Within r²SCAN, MgPd2Ga8 (space group C2/m) is found to have a volume-normalised absorption cross-section of a small spherical particle in water over 400–700 nm of 9.6 μm²/μm³ and a volume-normalised absorption cross-section of a small spherical particle in water over 700–1350 nm of 2.8 μm²/μm³.
Within r²SCAN, MnPd4Sn (space group C2/m, monoclinic) is found to have a Mn 3d contribution to N(EF) in states per eV per Mn atom of 0.22, a Pd 4d contribution to N(EF) in states per eV per Pd atom of 0.21, a Sn 5s contribution to N(EF) in states per eV per Sn atom of 0.080 and a Sn 5p contribution to N(EF) in states per eV per Sn atom of 0.40.
BaPtIn4 (space group Pmma, orthorhombic) was studied in r²SCAN, where its distance between the nearest platinum and indium atoms equals 2.64 Å and its distance between the nearest barium and platinum atoms equals 3.42 Å.
K2TlScF6 (space group R-3, rhombohedral) was studied in r²SCAN, where its mn* parallel to the (001) plane equals 1.2 m₀ and its me*[001] equals 2.2 m₀.